Compound & Symmetry & System & Method & Remark & Result \\
\hline
PdNiAgIn2 & P3m1 & -0.75% biaxial strain in the (0001) plane & LDA & - & density of states within about 0.2 eV of the Fermi energy 0.516 states/eV per atom \\
Co$_6$PbSb & P4/mmm & - & MACE-MPA-0 (machine-learned potential) & - & volume per atom 13.3 Å^3/atom \\
HfZr3S8 & Pm & - & MACE-MPA-0 (machine-learned potential) & - & Voigt–Reuss–Hill shear modulus 33.74 GPa; E$_{VRH}$ 87.54 GPa; Poisson's ratio ν$_H$ in the Hill approximation 0.297; longitudinal sound velocity v$_l$ (polycrystalline) 4.982 km/s; polycrystalline shear wave velocity 2.676 km/s; θ$_D$ from the mean sound velocity 323.4 K \\
ScAlO3 & R3 & - & PBE & doubtful: the result may have an error that comes from the set-up or the analysis & mean radius of the first coordination shell around the scandium site 2.089 Å \\
InLi$_3$Se$_2$ & Cmme & - & SevenNet-l3i5 (machine-learned potential) & - & E$_{form}$ -0.70 eV/atom \\
RbLiTa$_2$O$_6$ & R3m & - & PBE & doubtful: it includes the strain energy of another functional's geometry & E$_{form}$ -2.55 eV/atom \\
In$_2$AlSb$_2$As & P3m1 & - & PBE & - & volume per atom 32.0 Å^3/atom \\
MgMnS$_2$ & C2/m & - & PET-OMat-S (machine-learned potential) & - & volume per atom 17.8 Å^3/atom \\
TiSn$_3$S$_4$Se$_4$ & C2/m & under uniaxial strain of -1.2% in the [001] direction & PET-OMat-S (machine-learned potential) & - & volume per atom 25.0 Å^3/atom \\
TiVO4 & Pc & +2.25% biaxial strain in the (001) plane & PET-OMat-S (machine-learned potential) & - & volume per atom 10.9 Å^3/atom \\
Ba$_2$PbSnO$_6$ & P4/mmm & - & optB88-vdW & doubtful & density of states within about 0.2 eV of the Fermi energy 0.086 states/eV per atom \\
TaNb$_3$V$_2$N$_6$ & P3m1 & (0001)-plane biaxial strain: +0.75% & PBE & - & calculated E$_g$ 0.00 eV \\